Computed values

VFe3Se4 in P-43m, No. 215 by DFT-HSE06 (remark: doubtful: it includes the strain energy of another functional's geometry) => formation energy -0.63 eV per atom
Ba2Ag2In in Immm by DFT-HSE06 => density of states within about 0.2 eV of the Fermi level 0.604 states/eV per atom
ZrPd3 in Pm-3m, No. 221 by SCAN => density of states within about 0.2 eV of the Fermi level 0.358 states/eV per atom, mean Fermi velocity 2.744 10⁵ m/s
alpha-As2Te3 in C2/m, No. 12, -2% equibiaxial strain in (001) by SCAN+rVV10 => calculated band gap 0.29 eV; vs lab value: unstrained As2Te3 (C2/m): band gap 1.0 eV (298 K)
InAl2N3 in Cmc2_1, No. 36 by DFT-HSE06 => calculated smallest direct gap 3.521 eV
CsNaOsO4 in I-4, No. 82 by DFT-PBEsol => volume 23.0 Å³ per atom
CaAgZnSi2 in I-4m2, No. 119 by DFT (LDA) => lowest optical phonon at the zone centre (negative if imaginary) 79.76 cm⁻¹
Tl3SbSe3 in R3m by DFT-HSE06 => calculated smallest direct gap 1.371 eV